DFT results

1. rhombohedral Ti$_{4}$VC$_{2}$N$_{3}$ (space group R3m), Ti-site Pb (site 1 of 4), 1 of 16 replaced: PBEsol ΔE$_{sub}$ 9.50 eV
2. FeGe2 (space group I4/mcm), Hf substituting for Fe, 1 in 8: r2SCAN (remark: doubtful) net magnetic moment of the simulation cell (spin only) 11.02 Bohr magnetons
3. orthorhombic In$_{3}$Ga$_{3}$P$_{4}$As$_{2}$ (space group Pmm2), neutral interstitial O, 24-atom supercell, referenced to the pure elements: HSE06 (remark: doubtful: it includes the strain energy of another functional's geometry) ΔE$_{f}$ -1.60 eV
4. trigonal Ru$_{10}$CuRh$_{5}$Pt$_{4}$ (space group P3m1), well-separated dopants: HISS density of states within about 0.4 eV of the Fermi energy 0.807 states/eV per atom
5. TaNb2Si2 (space group P4/mbm), (100) surface, 13.4 Å film: r2SCAN density of states within about 0.2 eV of the Fermi energy 0.508 states/eV per atom
6. orthorhombic La$_{4}$Ni$_{3}$O$_{8}$ (space group Fmmm), O-site Cl (site 1 of 3), 1 of 16 replaced: PBEsol density of states within about 0.4 eV of the Fermi energy 0.256 states/eV per atom, spin polarisation in the vicinity of the Fermi level -20.78 %, largest local magnetic moment (spin contribution) 0.414 Bohr magnetons
7. tetragonal ScZrBi (space group I4/mmm): PBEsol density of states within about 0.4 eV of the Fermi energy 0.921 states/eV per atom
8. NiRhF6 (space group R-3), (10-10) surface, 4.3 Å film: PBEsol total magnetic moment per atom 0.38 Bohr magnetons per atom
9. Cd3ZnS3Se (space group Amm2), In substituting for Cd (next to 2 S and 2 Se), 1 in 12: r2SCAN ΔE$_{sub}$ 0.93 eV
10. triclinic MgAu$_{8}$Al$_{2}$ (space group P$\bar{1}$), Al-site Ga, 1 of 6 replaced: HSE06 ΔE$_{sub}$ 0.60 eV
11. monoclinic FeIr$_{2}$Ni$_{8}$ (space group C2/m), (110) slab, 10.3 Å thick: vdW-DF total magnetic moment per atom 0.75 Bohr magnetons per atom
12. orthorhombic Ba$_{2}$MgAs$_{2}$ (space group Cmc2$_{1}$), Ba-site Rb (7-fold site), 1 of 12 replaced: r2SCAN ΔE$_{sub}$ 2.48 eV
13. tetragonal Sc$_{2}$CuAl (space group P4/mmm), Sc-site Zr, 12.5% Zr-doped: r2SCAN density of states within about 0.4 eV of the Fermi energy 0.668 states/eV per atom
14. cubic perovskite SrFeO3 (space group Pm-3m), Zr substituting for Sr, 25% Zr: SCAN density of states within about 0.4 eV of the Fermi energy 0.195 states/eV per atom, spin polarisation in the vicinity of the Fermi level 28.70 %, net magnetic moment of the simulation cell (spin only) 17.96 Bohr magnetons, largest local magnetic moment (spin contribution) 3.787 Bohr magnetons
15. tetragonal MgScZr (space group P4/nmm): PBEsol E$_{form}$ -0.04 eV atom⁻¹
16. Li4SrAs2 (space group R-3m), (11-20) surface, 8.7 Å film: mBEEF (remark: doubtful: it includes the strain energy of another functional's geometry) E$_{surf}$ 0.77 J/m^2